Simulation summary

compound & space group & system & theory & result \\
\hline
ZrSiN2 & #123 & - & PBEsol & average volume per atom 11.1 Å³ per atom \\
Hf3GeO8 & #47 & - & PBEsol & crystallographic density D_x 9.959 g/cc; average nearest-neighbour interatomic distance 2.123 Å; a 3.510 Å; b-axis lattice constant 4.973 Å; c-axis length 7.032 Å; mean distance d_avg of the 8 nearest atoms from the Ge site 2.104 Å \\
ordered GeS0.25Se0.5Te0.25 & #6 & (001) plane strained biaxially by -2% & rev-vdW-DF2 & longest Ge bond length in the first coordination shell 2.855 Å; strain along the (001) plane normal 0.914 % \\
B2NP & P-6m2 & - & PBE+D3(BJ) & average volume per atom 12.1 Å³ per atom \\
Pt2HfTe6 & #12 & - & optB86b-vdW & density of states N(E) averaged over approximately E_F ± 0.2 eV 0.316 states/eV per atom \\
ordered Sn0.25Ge0.25Si0.5O2 & #5 & uniaxial strain ∥ [100]: +1.6%, transverse dimensions constant & PBE+D3(BJ) & hole effective mass m_h* harmonically averaged over directions 2.852 m₀ \\
Al3LaC3 & #194 & - & PET-MAD-S 1.6 (machine-learned potential) & B_0 139 GPa \\
TiPbSr2O6 & #123 & - & PBEsol & effective mass of electrons 0.21 m₀ \\